{"compound": "aqueous C2H7O7P2⁻", "system": "singlet, closed by a hydrogen bond from an acidic OH to another of its oxygens, protonated at alcohol O and phosphoryl O ×3; ligand, in any protonation state: 1-hydroxyethane-1,1-diphosphonate", "method": "B3LYP-D4/C-PCM with 12 explicit outer waters", "avg. no. of H-bonds donated to outer H₂O": 2.3, "average hydrogen-bond number ⟨N_HB⟩ (donor: outer waters, acceptor: solute)": 8}
{"compound": "cubic molybdenum", "space_group": "Im-3m", "system": "free-standing [100] nanowire (d = 0.44 nm), periodic cell of 3 atoms, current parallel to the wire, at 300 K", "method": "DFT (r2SCAN)", "remark": "not checked against measurements; partly reconstructed from the ideal cut; magnetic here, unlike the bulk, perhaps spuriously; very sensitive to the Fermi level", "Sharvin conductance at a Fermi-level offset of -0.2 eV [G₀]": 1.65, "Sharvin conductance at a Fermi-level offset of -0.1 eV [G₀]": 1.18, "Sharvin conductance at a Fermi-level offset of +0.1 eV [G₀]": 1.75, "Sharvin conductance at a Fermi-level offset of +0.2 eV [G₀]": 2.24}